Task: estimate the LAK result for SrHg2Ge2 (I4/mmm) (on the lattice of SrHg2In2).
Answer: DOS within ~0.2 eV of EF 0.305 states/eV per atom

Task: estimate the HSE result for the Ti-Ga compound Ti5Ga (Cmmm, orthorhombic) (+3% strain applied along the [001] axis).
Answer: DOS within ~0.2 eV of EF 0.920 states/eV per atom

Q: What does GGA-PBEsol give for the Nb-Ni-Cu-Al compound NbNiCuAl (F-43m, cubic) (at the lattice parameters of ZrNiCuAl)?
A: The DOS within ~0.2 eV of EF is 0.610 states/eV per atom, the Fermi-surface average of vF is 3.619 10⁵ m/s and the largest single-site spin moment (m_max) is 0.000 Bohr magnetons.

Q: What does r²SCAN give for the terbium ruthenium boride TbRu2B2 (I4/mmm, tetragonal)?
A: The DOS within ~0.2 eV of EF is 1.219 states/eV per atom, the spin polarization near EF is -65.98 % and the largest single-site spin moment (m_max) is 5.817 Bohr magnetons.